Calculations on CoAl3 (Cmcm, #63) with DFT (r2SCAN) yield a density of 4.324 g/cm³, a mean distance to the nearest neighbour of 2.519 Å, a lattice constant a of 7.364 Å, a lattice constant b of 7.859 Å, a lattice constant c of 3.712 Å and a mean distance from the Co site to its 12 nearest neighbours of 2.650 Å.

Calculations on rock-salt GaTe (Fm-3m) (+0.75% biaxial strain in the (001) plane) with DFT (PBEsol) yield a density of 6.675 g/cm³, a mean distance to the nearest neighbour of 2.881 Å, a shortest distance from Ga to its first shell of neighbours of 2.881 Å, a longest distance from Ga to its first shell of neighbours of 2.919 Å and a strain normal to the (001) plane of -0.540 %. Measurements on unstrained GaTe (monoclinic, C2/m) find a density of 5.44 g/cm³.

With r2SCAN+rVV10, we obtain for tin dibromide (C2/m, #12) a density of 4.939 g/cm³, a mean distance to the nearest neighbour of 2.887 Å, a lattice constant a of 13.16 Å, a lattice constant b of 4.261 Å, a lattice constant c of 10.02 Å and a β of the conventional cell of 91.86 °. In the lab, SnBr2 (Pnma) shows a density of 4.923 g/cm³.

Calculations on KRhO2 (Fd-3m, #227) with DFT (r2SCAN) yield a density of 5.840 g/cm³, a mean distance to the nearest neighbour of 2.221 Å, a lattice constant a of 9.251 Å and a mean distance from the K site to its 6 nearest neighbours of 2.568 Å.

With DFT (r2SCAN), we obtain for ordered Si0.25Ge0.75 (I-42d, #122) a density of 4.631 g/cm³, a mean distance to the nearest neighbour of 2.416 Å, a lattice constant a of 5.608 Å, a lattice constant c of 11.22 Å and a mean distance from the Si site to its 4 nearest neighbours of 2.403 Å.

Calculations on BaMgO2 (P3_121, #152) with DFT (r2SCAN) yield a density of 4.735 g/cm³, a mean distance to the nearest neighbour of 2.132 Å, a lattice constant a of 5.902 Å, a lattice constant c of 6.753 Å and a mean distance from the Mg site to its 4 nearest neighbours of 1.967 Å.

Calculations on LaY3Rh4 (Cm, #8) with DFT (r2SCAN) yield a density of 7.834 g/cm³, a mean distance to the nearest neighbour of 2.830 Å, a lattice constant a of 7.709 Å, a lattice constant b of 8.338 Å, a lattice constant c of 5.725 Å and a β of the conventional cell of 109.7 °.

With DFT (r2SCAN), we obtain for Sr2MgGa7 (C222) a density of 5.337 g/cm³, a mean distance to the nearest neighbour of 2.738 Å, a lattice constant a of 6.232 Å, a lattice constant b of 11.02 Å, a lattice constant c of 6.231 Å and a mean distance from Ga to its 4 nearest neighbours of 2.632 Å.